First-principles data

HSE06 run on sapphire (Al2O3), C_{O}–Cu_{i} complex, charge +1, spin 1, about C1 symmetry, nucleus: Cu with 1 C at 1.89 Å, 5 O at 1.98 to 2.11 Å and 2 Al at 2.21 to 2.27 Å, part of the defect, 1.89 Å from the atom with the most spin (remark: transition-metal guests' couplings missed their lab check; much of the isotropic part may be the PAW potential's error; the orbital term is left out, and may be large) finished: ⁶³Cu HFC principal component of least magnitude = -52.3 MHz, intermediate-magnitude principal value of the ⁶³Cu hyperfine tensor = 62.6 MHz, principal copper-63 hyperfine component of greatest magnitude = 339 MHz, core-electron part A1c of the ⁶³Cu contact hyperfine coupling = -65.9 MHz
HSE06 run on wurtzite ZnO, Cu_{Zn}–Si_{Zn} complex, charge +2, spin 1/2, about C1 symmetry, nucleus: Cu with 3 O at 1.88 to 1.89 Å, part of the defect and with the most spin (remark: transition-metal guests' couplings missed their lab check; much of the isotropic part may be the PAW potential's error; the orbital term is left out, and may be large) finished: ⁶³Cu HFC principal component of least magnitude = 7.00 MHz, intermediate-magnitude principal value of the ⁶³Cu hyperfine tensor = 38.1 MHz, principal copper-63 hyperfine component of greatest magnitude = -830 MHz, core-electron part A1c of the ⁶³Cu contact hyperfine coupling = -234 MHz